Simulation summary

Calculations on the (110) facet of tetragonal ordered Mg<sub>0.75</sub>Zn<sub>0.25</sub>O (No. 123) (4.2 Å film) with rigid-ion Morse (force field) yield a surface energy σ of 1.07 J m-2.

With DFT-PBEsol, we obtain for the In<sub>Ga</sub><sup>×</sup> defect (next to 1 As and 3 P) in trigonal InGaPAs (No. 156) (32-atom cell) a mean outward NN displacement Δr around the defect of 0.120 Å and a maximum host-atom displacement of 0.163 Å.

With DFT-r2SCAN, we obtain for the Hf<sub>Ta</sub> defect in rhombohedral Li<sub>2</sub>TaNbO<sub>6</sub> (No. 146) (1 in 4) a net magnetic moment of the simulation cell (spin only) of 1 μ_B and a maximum spin magnetic moment on a single atom of 0.155 μ_B.

Calculations on In substituting for Sn in alpha-PbO2-type SnO2 (Pbcn) (1 in 8) with DFT-PBE yield a net magnetic moment of the simulation cell (spin only) of 1 μ_B and a maximum spin magnetic moment on a single atom of 0.106 μ_B.

With r2SCAN+rVV10, we obtain for the (001) surface of MoCrSi2 (P21) (9.4 Å film) a work function Φ of 4.05 eV.

Calculations on the (010) surface of marcasite-type RuAs2 (Pnnm) (15.4 Å film) with DFT-r2SCAN yield a surface energy σ of 1.44 J m-2.

With GLLB-SC, we obtain for the (100) facet of tetragonal ZrOSe (No. 129) (9.1 Å film) a theoretical E<sub>g</sub>^dir of 2.047 eV.

Calculations on monoclinic In<sub>5</sub>GaPSb<sub>5</sub> (No. 8) with DFT-HSE06 (remark: doubtful: the step to a band edge, which was taken from another method's bands, may not hold here) yield a theoretical energy gap of 0.00 eV.

With DFT (LDA), we obtain for orthorhombic Zr<sub>2</sub>TiN<sub>3</sub> (No. 71) (remark: doubtful: it includes the strain energy of another functional's geometry) an E<sub>form</sub> of -2.13 eV/atom.

Calculations on the (11-20) facet of trigonal GaBNSb (No. 156) (3.4 Å film) with DFT-PBEsol yield a theoretical E<sub>g</sub>^dir of 1.432 eV.

Measurements on bulk As2Se3 (amorphous) find an optical gap of 1.76 eV (Tauc plot). Calculations on a two-dimensional (2D) nanosheet of monoclinic As<sub>2</sub>Se<sub>3</sub> (No. 12) (2 layers) with PBE+D3(BJ) yield a theoretical energy gap of 0.72 eV.

Calculations on the (010) facet of orthorhombic CoNiB<sub>2</sub> (No. 38) (4.3 Å film) with DFT-PBE yield a work function Φ of 4.77 eV.